{"formula": "Y5CuTe4", "sg": "I4/m", "xc": "PET-OMat-S (machine-learned potential)", "bulk modulus [GPa]": 54}
{"formula": "Ca₂Pt₃NiSi₄", "sg": "P-4m2, #115", "case": "V_Si⁰ (site 2 of 3), 30-atom simulation cell", "xc": "r2SCAN", "mean outward shift of the defect site's first shell of neighbours [Å]": 0.018, "largest shift of a host atom [Å]": 0.069}
{"formula": "ScZrPd₆", "sg": "P4/mmm, #123", "case": "Zr_Pd⁰ (next to 8 Pd and 4 Sc), 32-atom simulation cell", "xc": "PBEsol", "remark": "doubtful", "density of states within about 0.4 eV of the Fermi level [states/eV per atom]": 0.375}
{"formula": "Gd2S3-type scandium(III) oxide(100) surface", "sg": "Pnma, #62", "case": "d_slab = 8.4 Å", "xc": "LDA", "electron affinity [eV]": 3.94}
{"formula": "ordered PbS₀.₅Se₀.₅", "sg": "P4/nmm, #129", "case": "Se_S⁰, 32-atom supercell, referenced to the pure elements", "xc": "PET-OMat-S (machine-learned potential)", "formation energy [eV]": -0.03}
{"formula": "In₅P₃S₃", "sg": "Pm, #6", "case": "Zn_In (next to 1 P and 3 S), substitution level 1/15", "xc": "r2SCAN", "substitution energy [eV]": 0.87}
{"formula": "AgZnGa", "sg": "I4mm", "case": "In substituting for Zn, 1 in 9", "xc": "PET-MAD-S 1.6 (machine-learned potential)", "substitution energy [eV]": 0.32}
{"formula": "Ca3YAl8", "sg": "P3m1", "case": "neutral Al-on-Ca antisite (next to 12 Al, 1 Ca and 3 Y), 36-atom cell, from the pure elements", "xc": "MACE-MPA-0 (machine-learned potential)", "formation energy [eV]": 1.21}
{"formula": "CaAu₂AgZn₂", "sg": "P-3m1, #164", "xc": "r2SCAN", "volume [Å³/atom]": 19.1}
{"formula": "SrCa2Zn2", "sg": "P4/mbm", "case": "Mg substituting for Zn, 1 in 12", "xc": "BEEF-vdW", "remark": "doubtful: it includes the strain energy of another functional's geometry", "substitution energy [eV]": 0.54}
{"formula": "Hf₂Zn₃Ga", "sg": "Fmmm, #69", "case": "In_Zn (site 2 of 2), substitution level 1/18", "xc": "r2SCAN+SOC", "density of states within about 0.4 eV of the Fermi level [states/eV per atom]": 0.377}
{"formula": "Ca₂Pd₂Bi", "case": "(100) thin film, film thickness ~8 Å, plane indexed on the ordered lattice, Sr replacing the outermost Ca atoms", "xc": "HSE06", "work function [eV]": 2.36}
{"formula": "Ir₂Rh", "sg": "Immm, #71", "case": "Pd_Rh, substitution level 1/9", "xc": "r2SCAN+rVV10", "density of states within about 0.4 eV of the Fermi level [states/eV per atom]": 1.021}
{"formula": "CaCu₂O₃", "sg": "Pmmn, #59", "case": "Bi_Cu, substitution level 1/16", "xc": "SOGGA", "density of states within about 0.4 eV of the Fermi level [states/eV per atom]": 0.306}
{"formula": "MgCd₅S₂Se₄", "sg": "R3, #146", "case": "V_S⁰ (next to 4 Cd), 24-atom simulation cell", "xc": "r2SCAN", "calculated widest gap near the Fermi level [eV]": 1.811, "calculated gap between filled and empty levels [eV]": 1.811}
{"formula": "NaGdSe₂", "sg": "R-3m, #166", "xc": "PBEsol", "largest spin moment on one atom [μB]": 6.936}
{"formula": "ordered Si₂Se₀.₇₅S₀.₂₅", "sg": "Cm, #8", "xc": "r2SCAN", "remark": "doubtful: it includes the strain energy of another functional's geometry", "formation energy [eV/atom]": -0.22}
{"formula": "Mg₄Sn₃", "sg": "Immm, #71", "case": "V_Sn⁰ (next to 9 Mg and 3 Sn), Mg-rich limit, 35-atom supercell", "xc": "PBEsol", "formation energy [eV]": 0.63}
{"formula": "VMo₃B₄", "sg": "Pm, #6", "xc": "BEEF-vdW", "density of states within about 0.4 eV of the Fermi level [states/eV per atom]": 0.512}
{"formula": "Co₃Zn(110) surface", "sg": "P4/mmm, #123", "case": "d_slab = 5.3 Å", "xc": "SOGGA", "net magnetic moment [μB/atom]": 1.25}
{"formula": "Cs₄RuO₄(010) surface", "sg": "C2/m, #12", "case": "d_slab = 6.6 Å", "xc": "HSE06", "electron affinity [eV]": 0.66}
{"formula": "ZrSnSiGeO₈", "sg": "I-4m2, #119", "xc": "PBEsol", "bulk modulus [GPa]": 196}
{"formula": "Ag2ZnAlTe4", "sg": "I-4", "case": "Sn substituting for Al, 1 in 4", "xc": "r2SCAN", "substitution energy [eV]": 0.43}
{"formula": "Cd₄OF₆", "sg": "P4₂/nmc, #137", "case": "V_F⁰ (site 1 of 2), 44-atom supercell, referenced to the pure elements", "xc": "vdW-DF", "remark": "doubtful: it includes the strain energy of another functional's geometry", "formation energy [eV]": 4.62}